Cr2N4TiV (space group Pmm2), at 4.5 GPa
functional: DFT (r2SCAN)
density of states within about 0.2 eV of the Fermi level: 0.484 states/eV per atom
spin polarisation near the Fermi level: 42.57 %
largest spin moment on one atom: 2.744 μB

C26H12Se8 (space group P-1)
functional: r2SCAN+D3(BJ)
bulk modulus: 12 GPa

NpAs2 (neptunium diarsenide) (space group P4/nmm)
functional: DFT (LDA)
net magnetic moment: 0.96 μB per atom

AlSnV6 (space group P3)
functional: PET-MAD-S 1.6 (machine-learned potential)
transverse speed of sound in a polycrystal: 2.440 km/s
elastic Debye temperature: 336.9 K

CoI3 (space group C2/m), -0.8% uniaxial strain along [010]
functional: hybrid DFT (HSE06)
theoretical smallest direct gap: 1.653 eV

CdCu2SnTe4 (space group I-42m)
functional: DFT-PBEsol
formation energy: -0.17 eV per atom

Cl6PdS2 (space group P-1)
functional: rev-vdW-DF2
volume: 25.0 Å³ per atom

Hg2InNaS4 (space group Cm)
functional: PET-MAD-S 1.6 (machine-learned potential)
volume: 26.5 Å³ per atom

Cd2Se2TeZn (space group I-4m2)
functional: AM05
theoretical smallest direct gap: 0.689 eV

GeLaN2O2Y (space group P3m1)
functional: SevenNet-0 (machine-learned potential)
elastic constant C11: 128.0 GPa
elastic constant C12: 71.30 GPa
elastic constant C13: 66.81 GPa
elastic constant C33: 194.8 GPa
elastic constant C44: -13.08 GPa

titanite-type CaGe2O5 (space group C2/c), at 12 GPa
functional: GLLB-SC
theoretical smallest direct gap: 6.015 eV

Ca3IrO6 (space group Fm-3m)
functional: DFT (r2SCAN)
density: 5.015 g/cm³
mean distance to the nearest neighbour: 2.128 Å
lattice constant a: 8.148 Å
mean distance from the Ca site to its first shell of neighbours: 2.741 Å

CoIrTi2 (space group R-3m)
functional: hybrid DFT (HSE06)
volume: 14.3 Å³ per atom

W3Pb (space group Pm-3n)
functional: mBEEF
volume: 16.8 Å³ per atom

IPSr2 (space group R-3m)
functional: hybrid DFT (HSE06)
elastic constant C13: 16.71 GPa
elastic constant C33: 46.57 GPa
elastic constant C44: 16.50 GPa
Poisson's ratio (Hill average): 0.242
longitudinal speed of sound in a polycrystal: 3.726 km/s
transverse speed of sound in a polycrystal: 2.175 km/s

α-lead dioxide (space group Pbcn), -0.8% uniaxial strain along [100]
functional: DFT (LDA)
remark: doubtful: it relaxed to a cell whose proportions differ from the given one's by over 8%
energy relative to the unstrained cell: 0.512 meV/atom
uniaxial stress, positive in tension: -1.510 GPa